Simulation summary

## LiBiO2 (R-3m)
SevenNet-0 (machine-learned potential) results
formation energy per atom: -1.36 eV per atom

## Ba2Li2CS (P-6m2)
PET-MAD-S 1.6 (machine-learned potential) results
elastic tensor component C44: 24.59 GPa
Poisson's ratio from the Hill-averaged bulk and shear moduli: 0.265
longitudinal wave velocity of the polycrystalline aggregate: 4.052 km/s
polycrystalline transverse sound velocity: 2.293 km/s
Debye temperature derived from elastic moduli: 271.6 K